Simulation summary

aqueous cleavage of the Si-F bond of Si(OSiH3)3-F (a cluster model of fluorinated SiO2) by acid hydrolysis with H3O⁺, 3 additional explicit H₂O, etchant at 1 mol L⁻¹, associative reaction path
functional: PBE0-D3(BJ)/SMD//B3LYP-D4
remark: this method missed its lab check; probably too high, as the hydronium must stay beside the bond
Gibbs energy of the reactant complex relative to the separated reactants (25 °C): 44.9 kJ/mol
Gibbs energy of the first transition state relative to the separated reactants (Si-O forms, 25 °C): 82.9 kJ/mol
Gibbs energy of the intermediate relative to the separated reactants (adduct, 25 °C): 78.0 kJ/mol
Gibbs energy of the second transition state relative to the separated reactants (Si-F breaks and 2 H transfers, 25 °C): 109.4 kJ/mol
Gibbs energy of the product complex relative to the separated reactants (25 °C): 61.0 kJ/mol

aqueous cleavage of the Si-C bond of Si(OH)3-C≡CH (a cluster model of a low-k film, as made or after a plasma) by OH⁻, 3 additional explicit H₂O, etchant at 1 mol L⁻¹, associative reaction path
functional: ωB97M-V/SMD//B3LYP-D4
remark: this method missed its lab check
Gibbs energy of the reactant complex relative to the separated reactants (25 °C): -21.1 kJ/mol
Gibbs energy of the first transition state relative to the separated reactants (Si-O forms and H transfer, 25 °C): 34.1 kJ/mol
Gibbs energy of the intermediate relative to the separated reactants (adduct, 25 °C): -4.1 kJ/mol
Gibbs energy of the second transition state relative to the separated reactants (Si-C breaks and H transfer, 25 °C): 14.7 kJ/mol
Gibbs energy of the product complex relative to the separated reactants (25 °C): -69.7 kJ/mol

the aqueous oxidation of the Ge-Si bond of GeH(GeH3)(SiH3)-SiH3 (a cluster model of SiGe) by HO2⁻, 3 further explicit waters, etchant at 1 mol/L, multistep oxidation
functional: ωB97M-V/SMD//B3LYP-D4
remark: this method missed its lab check
Gibbs energy of the reactant complex relative to the separated reactants (25 °C): 18.7 kJ/mol
Gibbs energy of the first transition state relative to the separated reactants (Si-O forms, 25 °C): 33.2 kJ/mol
Gibbs energy of the first intermediate relative to the separated reactants (with the bond whole, 25 °C): 10.1 kJ/mol
Gibbs energy of the second intermediate relative to the separated reactants (with the bond broken and nothing in its place, 25 °C): 4.5 kJ/mol
Gibbs energy of the third transition state relative to the separated reactants (Ge-O forms and O-O breaks, 25 °C): 42.6 kJ/mol
Gibbs energy of the product complex relative to the separated reactants (25 °C): -407.5 kJ/mol

NH2O⁻ attack on a Si(OH)2F-OSiH3 cluster representing SiO2 with Si–O bond rupture in aqueous medium, 3 additional explicit H₂O, etchant at 1 mol L⁻¹, associative reaction path
functional: ωB97M-V/C-PCM//B3LYP-D4
remark: this method missed its lab check
Gibbs energy of the reactant complex relative to the separated reactants (25 °C): -50.4 kJ/mol
Gibbs energy of the first transition state relative to the separated reactants (Si-O forms, 25 °C): -8.7 kJ/mol
Gibbs energy of the intermediate relative to the separated reactants (adduct, 25 °C): -39.7 kJ/mol
Gibbs energy of the second transition state relative to the separated reactants (Si-O breaks, 25 °C): 12.5 kJ/mol
Gibbs energy of the product complex relative to the separated reactants (25 °C): -26.1 kJ/mol

Si–O hydrolysis (cluster: SiF3-OSi(OH)F2, model for: SiO2, reagent and solvent: water), 3 additional explicit water molecules, pure water, associative mechanism
functional: ωB97M-V/SMD//B3LYP-D4
remark: this method missed its lab check
Gibbs energy of the reactant complex relative to the separated reactants (25 °C): 12.6 kJ/mol
Gibbs energy of the first intermediate relative to the separated reactants (adduct, 25 °C): -6.9 kJ/mol
Gibbs energy of the second transition state relative to the separated reactants (H transfer, 25 °C): -2.9 kJ/mol
Gibbs energy of the second intermediate relative to the separated reactants (adduct, 25 °C): -8.8 kJ/mol
Gibbs energy of the third transition state relative to the separated reactants (Si-O breaks and H transfer, 25 °C): 17.5 kJ/mol
Gibbs energy of the product complex relative to the separated reactants (25 °C): 8.6 kJ/mol

OH⁻ attack on a Hf(OH)3-OHf(OH)3 cluster representing HfO2 with Hf–O bond rupture in aqueous medium, microsolvated by 2 additional H2O, c(etchant) = 1 mol/L, bond hydrolysis
functional: PBE0-D3(BJ)/SMD//B3LYP-D4
remark: this method missed its lab check; includes the metal's uptake of water; the metal may hold too few waters; forms with a further bridge, which can be much lower, were left out
Gibbs energy of the reactant complex relative to the separated reactants (25 °C): -95.1 kJ/mol
Gibbs energy of the transition state relative to the separated reactants (Hf-O breaks, 25 °C): -44.9 kJ/mol
Gibbs energy of the product complex relative to the separated reactants (25 °C): -59.1 kJ/mol

water-induced Si–C bond rupture in a low-κ organosilicate modeled as a SiF3-CH3 cluster in aqueous solution, no further explicit waters, etchant at 1 mol/L, direct path with no adduct
functional: DLPNO-CCSD(T)/CBS//B3LYP-D4 plus ωB97M-V/SMD solvation
remark: this method missed its lab check
Gibbs energy of the reactant complex relative to the separated reactants (25 °C): 13.6 kJ/mol
Gibbs energy of the transition state relative to the separated reactants (Si-O forms, Si-C breaks and H transfer, 25 °C): 207.1 kJ/mol
Gibbs energy of the product complex relative to the separated reactants (25 °C): -62.8 kJ/mol

oxidation of the Si-Si linkage in Si(SiH3)F2-SiH3 (a molecular model of silicon) in aqueous media with Cl2 as the oxidant, with 3 extra water molecules treated explicitly, 1 mol L⁻¹ etchant, oxidation via a multistep mechanism
functional: ωB97M-V/SMD//B3LYP-D4
remark: this method missed its lab check
Gibbs energy of the reactant complex relative to the separated reactants (25 °C): 25.5 kJ/mol
Gibbs energy of the first transition state relative to the separated reactants (Si-O forms and H transfer, 25 °C): 59.0 kJ/mol
Gibbs energy of the intermediate relative to the separated reactants (adduct, 25 °C): 37.1 kJ/mol
Gibbs energy of the second transition state relative to the separated reactants (Si-Cl forms, Si-Si breaks and Cl-Cl breaks, 25 °C): 64.7 kJ/mol
Gibbs energy of the product complex relative to the separated reactants (25 °C): -401.7 kJ/mol

aqueous reaction HfF3-OSi(OH)3 + F⁻ (Hf–O cleavage, Hf silicate cluster model), pathway with the entering group first bound to the metal, at 1 M etchant with 3 more explicit waters
functional: ωB97M-V/C-PCM//B3LYP-D4
remark: this method missed its lab check; includes the metal's uptake of water; the metal may hold too few waters; forms with a further bridge, which can be much lower, were left out
Gibbs energy of the reactant complex relative to the separated reactants (25 °C): -147.7 kJ/mol
Gibbs energy of the first transition state relative to the separated reactants (Hf-F forms, 25 °C): -114.7 kJ/mol
Gibbs energy of the first intermediate relative to the separated reactants (with the bond whole and a new group other than water on the metal, 25 °C): -176.6 kJ/mol
Gibbs energy of the second transition state relative to the separated reactants (2 H transfers, 25 °C): -134.9 kJ/mol
Gibbs energy of the second intermediate relative to the separated reactants (with the bond whole and a new group other than water on the metal, 25 °C): -147.6 kJ/mol
Gibbs energy of the product complex relative to the separated reactants (25 °C): -153.6 kJ/mol

cleavage of the Si–N bond of the silicon nitride cluster model Si(OH)3-NH2 by HF in aqueous solution, 3 additional explicit H₂O, etchant at 1 mol L⁻¹, associative reaction path
functional: PBE0-D3(BJ)/SMD//B3LYP-D4
remark: this method missed its lab check
Gibbs energy of the reactant complex relative to the separated reactants (25 °C): -5.4 kJ/mol
Gibbs energy of the first transition state relative to the separated reactants (Si-F forms, 25 °C): 10.2 kJ/mol
Gibbs energy of the intermediate relative to the separated reactants (adduct, 25 °C): -43.1 kJ/mol
Gibbs energy of the second transition state relative to the separated reactants (Si-N breaks, 25 °C): -21.8 kJ/mol
Gibbs energy of the product complex relative to the separated reactants (25 °C): -52.4 kJ/mol

aqueous cleavage of the Si-O bond of Si(OH)3-OH by water (helped by H3PO4), 3 additional explicit H₂O, etchant at 1 mol L⁻¹, associative reaction path
functional: ωB97M-V/SMD//B3LYP-D4
remark: this method missed its lab check
Gibbs energy of the reactant complex relative to the separated reactants (25 °C): 27.5 kJ/mol
Gibbs energy of the first intermediate relative to the separated reactants (adduct, 25 °C): 78.7 kJ/mol
Gibbs energy of the second intermediate relative to the separated reactants (adduct, 25 °C): 66.8 kJ/mol
Gibbs energy of the product complex relative to the separated reactants (25 °C): 17.2 kJ/mol

Si-F bond cleavage in Si(SiH3)3-F (cluster model of halogen-etched Si) by aqueous OH⁻, no further explicit waters, etchant at 1 mol/L, associative path
functional: ωB97M-V/SMD//B3LYP-D4
remark: this method missed its lab check; with so few waters the separated reactants lie too high, so the etchant seems too reactive
Gibbs energy of the reactant complex relative to the separated reactants (25 °C): 19.2 kJ/mol
Gibbs energy of the intermediate relative to the separated reactants (adduct, 25 °C): -75.5 kJ/mol
Gibbs energy of the second transition state relative to the separated reactants (Si-F breaks, 25 °C): -44.7 kJ/mol
Gibbs energy of the product complex relative to the separated reactants (25 °C): -65.0 kJ/mol

reaction of H2F3⁻(aq) with the low-k SiOCH model cluster Si(OSiH3)2(CH3)-OSiH3 that cleaves the Si–O bond, 3 additional explicit H₂O, etchant at 1 mol L⁻¹, associative reaction path
functional: ωB97M-V/C-PCM//B3LYP-D4
remark: this method missed its lab check
Gibbs energy of the reactant complex relative to the separated reactants (25 °C): 43.8 kJ/mol
Gibbs energy of the first transition state relative to the separated reactants (Si-F forms, 25 °C): 74.9 kJ/mol
Gibbs energy of the intermediate relative to the separated reactants (adduct, 25 °C): 73.8 kJ/mol
Gibbs energy of the product complex relative to the separated reactants (25 °C): 38.1 kJ/mol

the aqueous cleavage of the Si-O bond of Si(CH3)-O at a corner of the cage Si4O6, whose other corners bear H (a cluster model of a low-k organosilicate) by F⁻, 3 further explicit waters, etchant at 1 mol/L, associative path
functional: r2SCAN-D4/SMD//B3LYP-D4
remark: this method missed its lab check
Gibbs energy of the reactant complex relative to the separated reactants (25 °C): 37.6 kJ/mol
Gibbs energy of the first transition state relative to the separated reactants (Si-F forms, 25 °C): 40.9 kJ/mol
Gibbs energy of the intermediate relative to the separated reactants (adduct, 25 °C): 23.6 kJ/mol
Gibbs energy of the second transition state relative to the separated reactants (Si-O breaks, 25 °C): 31.3 kJ/mol
Gibbs energy of the product complex relative to the separated reactants (25 °C): -36.5 kJ/mol

OH⁻ attack on a Ga(OH)2(H2O)-AsH2 cluster representing GaAs with Ga–As bond rupture in aqueous medium, 1 further explicit water, etchant at 1 mol/L, hydrolysis
functional: DLPNO-CCSD(T)/CBS//B3LYP-D4 plus ωB97M-V/SMD solvation
remark: this method missed its lab check; includes the metal's uptake of water; the metal may hold too few waters; with so few waters the separated reactants lie too high, so the etchant seems too reactive
Gibbs energy of the reactant complex relative to the separated reactants (25 °C): -70.0 kJ/mol
Gibbs energy of the first transition state relative to the separated reactants (Ga-O forms and Ga-As breaks, 25 °C): 23.5 kJ/mol
Gibbs energy of the intermediate relative to the separated reactants (with the bond broken and no new group other than water on the metal, 25 °C): 6.1 kJ/mol
Gibbs energy of the product complex relative to the separated reactants (25 °C): -70.9 kJ/mol

the aqueous cleavage of the Si-O bond of Si(OSiH3)2Cl-OSiH3 (a cluster model of SiO2) by acid hydrolysis with H3O⁺, 3 further explicit waters, etchant at 1 mol/L, associative path
functional: r2SCAN-D4/SMD//B3LYP-D4
remark: this method missed its lab check; probably too high, as the hydronium must stay beside the bond
Gibbs energy of the reactant complex relative to the separated reactants (25 °C): 41.4 kJ/mol
Gibbs energy of the first transition state relative to the separated reactants (Si-O forms, 25 °C): 78.3 kJ/mol
Gibbs energy of the intermediate relative to the separated reactants (adduct, 25 °C): 74.9 kJ/mol
Gibbs energy of the second transition state relative to the separated reactants (Si-O breaks and 2 H transfers, 25 °C): 117.1 kJ/mol
Gibbs energy of the product complex relative to the separated reactants (25 °C): 54.6 kJ/mol